Compound  Symmetry  Theory  Result
Sc4SnGeN  Cmcm, orthorhombic  DFT-r2SCAN  density 4.717 g/cc; average distance from each atom to its closest neighbor 2.415 Å; length of lattice vector a 6.091 Å; b 14.61 Å; c lattice constant 6.096 Å; average distance between Sn and its 9 nearest neighbours 3.029 Å
Ca2Ir4InGe3  P-4m2, tetragonal  DFT (LDA)  electronic density of states near the Fermi level (within about 0.4 eV) 0.430 states/eV per atom